DFT results

| Formula | Space group | Case | Functional | Remark | Result |
|---|---|---|---|---|---|
| Ta₆AlSiC₄ | No. 187 | - | PW91 | - | electronic DOS in a window of about ±0.4 eV centered on the Fermi energy 0.337 states/eV per atom |
| La₃YTi₄O₁₂ | No. 229 | - | DFT (LDA) | - | electronic DOS in a window of about ±0.4 eV centered on the Fermi energy 0.397 states/eV per atom |
| ZrTa₂N₃ | No. 12 | - | WC | - | electronic DOS in a window of about ±0.4 eV centered on the Fermi energy 0.388 states/eV per atom |
| Co₃Ni₂Si₁₀ | No. 166 | -3% strain along [11̄00], no Poisson relaxation | DFT-r2SCAN | - | electronic DOS in a window of about ±0.4 eV centered on the Fermi energy 0.202 states/eV per atom; energy relative to the unstrained structure 11.89 meV per atom; axial stress under uniaxial loading (tensile positive) -10.46 GPa |
| InLiO | No. 93 | at p = 4 GPa | DFT-PBE | - | electronic DOS in a window of about ±0.4 eV centered on the Fermi energy 0.309 states/eV per atom |
| VNb₂TaO₈ | No. 6 | shear strain of +6.75% between the [010] and [100] directions | WC | - | electronic DOS in a window of about ±0.4 eV centered on the Fermi energy 0.469 states/eV per atom; near-EF spin polarization 32.76 %; largest local magnetic moment (spin contribution) 1.766 μB |
| CdSn5O6 | Pmm2 | -4.5% biaxial strain in the (001) plane, other dimensions held | PBE+D3(BJ) | - | electronic DOS in a window of about ±0.4 eV centered on the Fermi energy 0.132 states/eV per atom; energy relative to the unstrained structure 41.88 meV per atom; average in-plane stress (tensile positive) -9.822 GPa |
| Mo₂VReS₈ | No. 187 | - | DFT (LDA) | - | electronic DOS in a window of about ±0.4 eV centered on the Fermi energy 0.435 states/eV per atom; largest local magnetic moment (spin contribution) 0.000 μB; near-EF spin polarization 0.58 % |
| SbBP₂ | No. 156 | - | DFT (LDA) | - | electronic DOS in a window of about ±0.4 eV centered on the Fermi energy 0.275 states/eV per atom |
| TiTaNbN₃ | No. 25 | uniaxial strain ∥ [001]: +1% | DFT-PBEsol | - | electronic DOS in a window of about ±0.4 eV centered on the Fermi energy 0.432 states/eV per atom; energy relative to the unstrained structure 1.342 meV per atom; axial stress under uniaxial loading (tensile positive) 4.667 GPa |
| Mg₁₀AlAs | No. 38 | - | DFT (LDA) | - | electronic DOS in a window of about ±0.4 eV centered on the Fermi energy 0.393 states/eV per atom |
| TaMo₃Se₈ | No. 187 | - | PBE+D3(BJ) | doubtful | electronic DOS in a window of about ±0.4 eV centered on the Fermi energy 0.199 states/eV per atom |
| CoPtSi₂ | No. 6 | at p = 12 GPa | DFT-PBEsol | - | electronic DOS in a window of about ±0.4 eV centered on the Fermi energy 0.236 states/eV per atom |
| Ta₅Ge₃ | No. 140 | (001) plane strained biaxially by +1% | MS2 | - | electronic DOS in a window of about ±0.4 eV centered on the Fermi energy 0.382 states/eV per atom |
| Al4Zr2C5 | R-3m | +1.5% biaxial strain in the (0001) plane, other dimensions held | TPSS | - | electronic DOS in a window of about ±0.4 eV centered on the Fermi energy 0.170 states/eV per atom |
| Cu₁₅Al₄ | No. 123 | biaxially strained by -3% in the (001) plane, cell otherwise fixed | DFT-PBE | - | electronic DOS in a window of about ±0.4 eV centered on the Fermi energy 0.305 states/eV per atom; energy relative to the unstrained structure 21.97 meV per atom; average in-plane stress (tensile positive) -9.916 GPa |
| TaMo3S4Se4 | P3m1 | -1% biaxial strain in the (0001) plane | rev-vdW-DF2 | - | electronic DOS in a window of about ±0.4 eV centered on the Fermi energy 0.221 states/eV per atom; energy relative to the unstrained structure 3.195 meV per atom; average in-plane stress (tensile positive) -2.422 GPa |
| PdS2 | Pbca | -3% uniaxial strain along [001] | PBE+D3(BJ) | - | electronic DOS in a window of about ±0.4 eV centered on the Fermi energy 0.253 states/eV per atom |
| IrCo₂ | No. 71 | - | revPBE | - | electronic DOS in a window of about ±0.4 eV centered on the Fermi energy 1.407 states/eV per atom; largest local magnetic moment (spin contribution) 1.318 μB |
| TaSi5C6 | P3m1 | +1% biaxial strain in the (0001) plane | DFT-PBE | - | electronic DOS in a window of about ±0.4 eV centered on the Fermi energy 0.176 states/eV per atom; energy relative to the unstrained structure 3.137 meV per atom; average in-plane stress (tensile positive) 5.011 GPa |
| Ga₃B₃N₅As | No. 156 | - | rev-vdW-DF2 | doubtful | electronic DOS in a window of about ±0.4 eV centered on the Fermi energy 0.111 states/eV per atom |
| W₂Nb₂SeTe₇ | No. 156 | - | rev-vdW-DF2 | doubtful | electronic DOS in a window of about ±0.4 eV centered on the Fermi energy 0.478 states/eV per atom |
| Hf₃Ta₃BC₅ | No. 8 | biaxially strained by +1.6% in the (001) plane, cell otherwise fixed | DFT-PBE | - | electronic DOS in a window of about ±0.4 eV centered on the Fermi energy 0.269 states/eV per atom |
| NbW₂MoSe₈ | No. 187 | same cell size and shape as NbW₂MoS₈ | DFT-r2SCAN | - | electronic DOS in a window of about ±0.4 eV centered on the Fermi energy 0.211 states/eV per atom |